{"formula": "Au", "sg": "R-3m", "xc": "DFT (r2SCAN)", "unscreened plasma energy of the conduction electrons [eV]": 9.14, "position of the lowest plasmon resonance [eV]": 22.54, "interband threshold energy Eib [eV]": 2.05, "localized surface plasmon resonance quality factor −ε1/ε2 at 633 nm": 7.2, "total solar absorptance of an opaque surface [%]": 20, "luminous transmittance T_lum for a 10 nm thin film [%]": 59, "measured": "Au (Fm-3m): plasma energy 9.02 eV (Drude fit to measurements, epsilon infinity taken as 1)"}
{"formula": "Au2Cu3Ga", "sg": "Cmmm, orthorhombic", "xc": "DFT (r2SCAN)", "unscreened plasma energy of the conduction electrons [eV]": 7.67, "lowest bare plasma energy over all polarisations [eV]": 7.43, "localized surface plasmon resonance quality factor −ε1/ε2 at 633 nm": 2.0, "total solar absorptance of an opaque surface [%]": 22, "luminous transmittance T_lum for a 10 nm thin film [%]": 41, "spectral extent of optical hyperbolicity [eV]": 0.00}
{"formula": "Al2Au4MgY", "sg": "R-3m, rhombohedral", "xc": "DFT (r2SCAN)", "unscreened plasma energy of the conduction electrons [eV]": 6.00, "lowest bare plasma energy over all polarisations [eV]": 5.09, "position of the lowest plasmon resonance [eV]": 12.71, "localized surface plasmon resonance quality factor −ε1/ε2 at 633 nm": 1.1, "total solar absorptance of an opaque surface [%]": 26, "luminous transmittance T_lum for a 10 nm thin film [%]": 34}
{"formula": "Ca3Cu2Mg", "sg": "C2/m, monoclinic", "xc": "DFT (r2SCAN)", "unscreened plasma energy of the conduction electrons [eV]": 3.60, "lowest bare plasma energy over all polarisations [eV]": 3.27, "position of the lowest plasmon resonance [eV]": 9.75, "localized surface plasmon resonance quality factor −ε1/ε2 at 633 nm": 1.3, "total solar absorptance of an opaque surface [%]": 27, "luminous transmittance T_lum for a 10 nm thin film [%]": 49}